{"formula": "RhGa15Ge4Sb8Te4", "sg": "Cm", "xc": "r2SCAN+rVV10", "magnetization M [Bohr magnetons per atom]": 0.0}
{"formula": "K16Na16SiO3(TeO3)15", "sg": "P3", "xc": "r²SCAN", "magnetization M [Bohr magnetons per atom]": 0.0}